{"compound": "SiO2", "space_group": "P6222", "system": "+2.4% biaxial strain in the (10-10) plane", "method": "DFT-PBEsol", "energy relative to the unstrained cell [meV/atom]": 9.779, "mean in-plane stress, positive in tension [GPa]": 4.773}
{"compound": "Cd2HgSeTe2", "space_group": "P3m1", "system": "+0.75% biaxial strain in the (0001) plane", "method": "PET-MAD-S 1.6 (machine-learned potential)", "energy relative to the unstrained cell [meV/atom]": 0.742, "mean in-plane stress, positive in tension [GPa]": 0.481}
{"compound": "NaLi2H3", "space_group": "P-3m1", "system": "+2% uniaxial strain along [11-20]", "method": "DFT-PBEsol", "energy relative to the unstrained cell [meV/atom]": 0.783, "uniaxial stress, positive in tension [GPa]": 1.272}
{"compound": "BaMg2Pb2", "space_group": "P4/nmm, no. 129", "system": "(001) biaxial strain, ε = -0.75%", "method": "PET-OMat-S (machine-learned potential)", "energy relative to the unstrained cell [meV/atom]": 0.628, "mean in-plane stress, positive in tension [GPa]": -0.427}
{"compound": "CGeSi2", "space_group": "Pm, no. 6", "system": "+2.4% strain applied along the [001] axis", "method": "PET-OMat-S (machine-learned potential)", "energy relative to the unstrained cell [meV/atom]": 4.398, "uniaxial stress, positive in tension [GPa]": 3.802}
{"compound": "Cs2Au2I3Cl3", "space_group": "Fmm2", "system": "+2.4% uniaxial strain along [001]", "method": "DFT-PBE", "energy relative to the unstrained cell [meV/atom]": 1.011, "uniaxial stress, positive in tension [GPa]": 0.345}
{"compound": "cubic BaSnO3", "space_group": "Pm-3m", "system": "+2.4% biaxial strain in the (110) plane", "method": "PET-OMAD-S (machine-learned potential)", "energy relative to the unstrained cell [meV/atom]": 14.19, "mean in-plane stress, positive in tension [GPa]": 6.470}
{"compound": "tungsten (W)", "system": "(110) biaxial strain, ε∥ = -1.5%, ε⊥ = 0", "method": "GFN1-xTB (tight binding)", "energy relative to the unstrained cell [meV/atom]": 17.42, "mean in-plane stress, positive in tension [GPa]": -11.59}
{"compound": "AlGa2InO6", "space_group": "P-3m1, no. 164", "system": "(10-10) biaxial strain, ε = +1.5%", "method": "DFT-PBEsol", "remark": "doubtful: it includes the strain energy of another functional's geometry", "energy relative to the unstrained cell [meV/atom]": 6.846}
{"compound": "C3N3Nb2Zr4", "space_group": "P-3m1, no. 164", "system": "under uniaxial strain of +3.6% in the [11-20] direction, other dimensions fixed", "method": "PET-OMat-S (machine-learned potential)", "energy relative to the unstrained cell [meV/atom]": 20.38, "uniaxial stress, positive in tension [GPa]": 14.34}
{"compound": "cuprite cuprous oxide", "system": "applied [001]–[110] shear of +3%", "method": "PET-OMat-S (machine-learned potential)", "energy relative to the unstrained cell [meV/atom]": -0.065, "shear stress [GPa]": -0.376}
{"compound": "Mg3CdHgSSe4", "space_group": "Pm", "system": "+2.4% biaxial strain in the (001) plane, other dimensions held", "method": "MACE-MPA-0 (machine-learned potential)", "energy relative to the unstrained cell [meV/atom]": 10.00, "mean in-plane stress, positive in tension [GPa]": 2.286}
{"compound": "Ti4AlN3", "space_group": "P63/mmc", "system": "-1.2% uniaxial strain along [11-20]", "method": "PET-MAD-S 1.6 (machine-learned potential)", "energy relative to the unstrained cell [meV/atom]": 1.718, "uniaxial stress, positive in tension [GPa]": -4.022}
{"compound": "ZrTiN2", "space_group": "R-3m", "system": "+1.5% biaxial strain in the (0001) plane", "method": "PET-OMAD-S (machine-learned potential)", "energy relative to the unstrained cell [meV/atom]": 5.720, "mean in-plane stress, positive in tension [GPa]": 5.732}
{"compound": "Cd6SSe2Te3", "space_group": "Cm", "system": "-2.25% biaxial strain in the (001) plane, other dimensions held", "method": "DFT-PBE", "energy relative to the unstrained cell [meV/atom]": 9.921, "mean in-plane stress, positive in tension [GPa]": -2.226}
{"compound": "δ-WN", "space_group": "P-6m2", "system": "+3% biaxial strain in the (0001) plane, other dimensions held", "method": "PET-MAD-S 1.6 (machine-learned potential)", "energy relative to the unstrained cell [meV/atom]": 38.49, "mean in-plane stress, positive in tension [GPa]": 18.60}